CaV2O6 (C2/m), Cr substituting for V, 1 in 6
functional: r2SCAN0
theoretical gap between the highest occupied and lowest unoccupied levels: 4.428 eV
total magnetic moment per cell: 1 Bohr magnetons
largest atomic spin magnetic moment: 0.906 Bohr magnetons

LaCoIrGe2 (I-4m2), La_Ir^0, 25 atoms per supercell, pure elements as reference
functional: r2SCAN meta-GGA
ΔEf: 3.47 eV

Rb3TaSe3Te (Cmc21)
functional: PET-OMAD-S+D3(BJ) (machine-learned potential)
mean atomic volume: 33.8 Å³/atom

Zn3GaAl12 (P4/mmm), Ga_Al^0 (site 5 of 5), 32-atom supercell
functional: r2SCAN meta-GGA
DOS near EF (about ±0.4 eV): 0.363 states/eV per atom

MgHfNiCu (F-43m)
functional: r2SCAN meta-GGA
unit-cell edge length a: 6.227 Å

TiCu4 (I4/m), Mg_Ti, 1-in-6 replacement
functional: HSE06 hybrid DFT
ΔE_sub: -0.34 eV

SnS2 (110) surface (I-42d), t_film = 6.1 Å
functional: sX-LDA
theoretical minimum vertical band gap: 1.740 eV
lab value: bulk SnS2 (CdI2 type, P-3m1): smallest direct gap 2.88 eV (single crystal, forbidden direct transitions, optical absorption)

V3Ta2NbC6 (P4mm), neutral V vacancy (site 3 of 3), 48-atom cell
functional: HSE06 hybrid DFT
DOS near EF (about ±0.4 eV): 0.308 states/eV per atom

MgYZn4 (P6/mmm), Mg_i^0, 36-atom supercell
functional: r2SCAN meta-GGA
DOS near EF (about ±0.4 eV): 0.433 states/eV per atom

MnFe3Ni (I4mm), (110) surface, 3.9 Å film
functional: r2SCAN meta-GGA
remark: doubtful
electron work function: 4.42 eV

Pd6Sn2Si (10-10) surface (P-62m), t_film = 12.0 Å
functional: vdW-DF-cx
remark: doubtful: it includes the strain energy of another functional's geometry
surface energy γ: 1.57 J m-2

Zr2Al3 (110) surface (P4/m), t_film = 4.7 Å
functional: HSE12s
electron work function: 3.62 eV

ZnSn2 (Fm-3m), neutral Sn interstitial, 24-atom cell
functional: GGA-PBEsol
remark: doubtful
DOS near EF (about ±0.4 eV): 0.472 states/eV per atom

TiMn2Ge (Fm-3m), Mg_Ti, 1-in-8 replacement
functional: GGA-PBEsol
ΔE_sub: 2.37 eV

ScHf4Zn5 (110) surface (P4/mmm), t_film = 4.6 Å
functional: HSE06 hybrid DFT
remark: doubtful: it includes the strain energy of another functional's geometry
surface energy γ: 1.83 J m-2

SbP (P-1), neutral P interstitial, 36-atom cell, Sb-rich
functional: rVV10
remark: doubtful: a label or description may not fit the structure that was computed
ΔEf: 0.97 eV